Simulation summary

Formula, Case, Method, Remark, Result
amorphous ternary oxide containing indium and zinc in a mole ratio of 1 to 5, "O atom (bonded to 1 In and 2 Zn; 3.75 Å from the defect) at an O vacancy (charge +2; the missing O was bonded to 4 Zn; nearest metals Zn at 2.0 Å, Zn at 2.1 Å, Zn at 2.3 Å, Zn at 2.5 Å and Zn at 3.3 Å)", r2SCAN, "not checked against measurements; a learned potential made the glass; includes a lasting rearrangement of the glass; without the cell's charged background, about 0.2 eV higher per unit of positive charge; with the core hole its sign may differ", initial-state contribution to the O 1s binding energy shift from the average over O atoms in the defect-free film -0.06 eV; initial-state O 1s core-level binding energy shift relative to the same atom in the defect-free structure 0.24 eV
a-InGaZnO₄ (cooling rate 270 K/ps), "O atom (bonded to 1 In, 2 Ga and 1 Zn; 2.83 Å from the defect) at an O vacancy with one H 3.6 Å away (charge -1; as H on metal; the missing O was bonded to 2 In and 1 Ga; the metals nearest to the vacant site are Zn at 1.5 Å, In at 1.9 Å, Zn at 2.1 Å, Zn at 2.6 Å and Ga at 3.0 Å)", r2SCAN, "such values missed their lab check; a learned potential made the glass; metals trap two of the electrons, and in HSE06 such forms are almost never as stable as charge +1; includes a lasting rearrangement of the glass", electric quadrupole coupling constant C_Q of the O-17 nucleus -3.10 MHz; quadrupolar asymmetry parameter ηQ 0.49